First-principles data

When a surface Ta atom (bonded to 4 N, and to N of the adsorbate; 0.6 Å below the adsorbate-free surface's top heavy atom) beside reacted trisilylamine (split into SiH2 (on N and Ta), 3 × H (on Ta) and H4NSi2 (on N and Ta)) on structurally distorted (100)-oriented cubic TaN with a bare surface (coverage 0.65 per nm²) is calculated with r2SCAN ΔSCF on r2SCAN+rVV10 geometries (remark: its lab check passed, but had no case like this; the thin slab distorts; the surface is metastable, as it has a lower form; the slab is probably too thin, so it may be 0.4 eV off; other products may be lower), the binding energy offset of the tantalum 4f7/2 photoemission peak from the substrate's own peak is -0.40 eV, the Ta 4f7/2 core-level shift excluding final-state screening, relative to the same line of the substrate is -0.52 eV and the screening component of the substrate-referenced tantalum 4f7/2 binding-energy shift is 0.12 eV.

We ran HSE06 ΔSCF on r2SCAN+rVV10 geometries on a Ta atom (bonded to 5 Cl, and to O of the surface) of intact adsorbed TaCl5 on hydroxylated (0001) surface of α-Al2O3 with a bridging OH density of 15.3 nm⁻² (coverage 0.73 per nm²) (remark: not checked against measurements; a bond of the surface opens; less sure, as electrons probably drifted into a level that the hole pulls down; less sure for a transition metal in a compound) and found that its Ta 4f7/2 binding energy shift relative to Ta bonded to 5 Cl in gas-phase TaCl5 is -2.39 eV.